{"formula": "AuGe4Te5", "sg": "I4/mmm", "xc": "r2SCAN+rVV10", "imaginary part of the interband dielectric function at 3 eV": 11, "imaginary part of the interband dielectric function at 5 eV": 2.2}